Computed values

HSE06 run on N on Si's site with added H near the interface of pseudomorphic Si0.5Ge0.5 on Si(001), 3.1 Å on the silicon side of interface no. 1 (remark: one site in one model) finished: total spin magnetic moment (q = 0) = 0.00 μB
HSE06 run on Si vacancy near the interface in a HfO₂/SiO₂/Si(110) stack, 4.4 Å into the silicon beneath its SiO₂-covered top (110) surface (interface 1), position bonded to 4 Si (remark: one site in one model) finished: total spin magnetic moment (q = 0) = 0.00 μB, R_min(Si-Si) across the vacancy (charge 0) = 2.76 Å
HSE06 run on O vacancy defect near the interface of an amorphous SiO₂ film with a β-Ga₂O₃(010) substrate, mixed Ga/Si coordination (2 Ga, 1 Si), 0.4 Å inside a-SiO₂ from interface 1 (remark: one site in one model) finished: total spin magnetic moment (q = 0) = 0.00 μB, minimum Si-Ga distance across the vacancy (q = 0) = 2.42 Å
rev-vdW-DF2 on r²SCAN+rVV10 geometries run on one P atom on suspended 1H-WSe₂ monolayer with a closest-spaced top–bottom pair of Se vacancies, at the penetration transition state (remark: bonds of the sheet break open) finished: net magnetic moment = 1 μB